DFT results

| Crystal | Space group | Functional | Density of electronic states at εF [per eV per atom] |
|---|---|---|---|
| Al3GaNi4 | #146 | r²SCAN | 0.29 |
| AuPd8Se2 | #8 | r²SCAN | 0.61 |
| Al2Ga2Sn | #127 | r²SCAN | 0.39 |
| FeNb2Se10Ta | #6 | r²SCAN+rVV10 | 0.29 |
| Ag4PdSr | #187 | r²SCAN | 0.29 |
| CoGeY | #129 | r²SCAN | 0.32 |
| GeRh2Zr | #63 | r²SCAN | 0.51 |
| Ca2Pd7Si4 | #31 | r²SCAN | 0.33 |
| CoFeNbZn | #216 | r²SCAN | 0.45 |
| Mn3Ni12Sb | P4/mmm | r²SCAN | 0.51 |
| FeGaIrRh | #216 | r²SCAN | 0.53 |
| BSn3Ti5 | #193 | r²SCAN | 0.73 |